Computed values

Within PBEsol, phase III potassium nitrate (ε_biax = +1% in the (10-10) plane) is found to have a CBM effective mass of 2.59 m₀.
Within optB88-vdW, InGaBP3 (Imm2) is found to have a CBM effective mass of 0.35 m₀.
Cs₂ZnGeTe₄ (I-42m) was studied in HLE17, where its CBM effective mass equals 0.63 m₀.
Ag₂PbBr₄ (C2/m) was studied in r2SCAN (remark: doubtful: it relaxed to a cell whose proportions differ from the given one's by over 8%), where its CBM effective mass equals 0.50 m₀.
RbNaZn₂As₂ (P-3m1) was studied in TASK, where its CBM effective mass equals 0.12 m₀.
Within r2SCAN, LiScSeTe (R3m) is found to have a CBM effective mass of 0.54 m₀.
InFeBr₆ (P-1) was studied in r2SCAN+rVV10, where its CBM effective mass equals 1.80 m₀.
Ba₂TiPtO₆ (Fm-3m) was studied in r2SCAN (remark: doubtful), where its CBM effective mass equals 0.39 m₀.
rubidium carbodiimide (Rb₂CN₂) (C2/m) was studied in MVS, where its CBM effective mass equals 0.62 m₀.
KLi₂F₃ (Immm) was studied in AM05, where its CBM effective mass equals 0.65 m₀.
TlNbO₄ (P2/c) was studied in TASK, where its CBM effective mass equals 0.85 m₀.
Pb₂Sn₂HgS₅ (Cm) was studied in WC, where its CBM effective mass equals 0.31 m₀.
Ca₄Mg₂SbAsBi₂ (Cm) was studied in r2SCAN, where its CBM effective mass equals 0.32 m₀.
LuBrI₂ (P2₁/m) was studied in r2SCAN+D3(BJ), where its CBM effective mass equals 0.85 m₀.
Within HSE06, InAl₅As₄Sb₂ (P3m1) (remark: doubtful: the gap is so narrow that the bands may be inverted) is found to have a CBM effective mass of 0.19 m₀.
manganese orthostannate (Mn₂SnO₄) (Cmmm) was studied in PBEsol, where its CBM effective mass equals 0.35 m₀.